Formula & Space group & Method & Formation enthalpy [eV/atom] \\
\hline
Sr2BiTaO6 & P4/mmm & DFT (PBEsol) & -2.39 \\
CdZn2Te3 & C2221 & DFT (PBE) & -0.46 \\
Co2In2O5 & P6_3/mmc & PBE+U & -1.61 \\
BaCaHf2O6 & P4/mmm & r2SCAN meta-GGA & -3.67 \\